DFT results

With r2SCAN+rVV10, we obtain for a wurtzite Al$_{0.67}$Sc$_{0.33}$N(0001) capacitor with short-circuited Pt(111) electrodes (8 cation planes thick, ordered alloy with zigzag chains of the rarer cation, fcc Pt strained to fit the film, abrupt single-domain model, with Mo in place of the metal of the electrode's first plane at its top interface, polarized away from the top interface, at the interface that the polarization points toward) (remark: not checked against measurements; an electrode reconstructed) an areal density of contacts from the film's Al to the electrode's Pt of 10.9 per nm², a shortest length of contacts from the film's Al to the electrode's Pt of 2.51 Å, a mean length of contacts from the film's Al to the electrode's Pt of 2.71 Å, an areal density of contacts from the film's Sc to the electrode's Pt of 14.5 per nm², a shortest length of contacts from the film's Sc to the electrode's Pt of 2.70 Å and a mean length of contacts from the film's Sc to the electrode's Pt of 3.11 Å.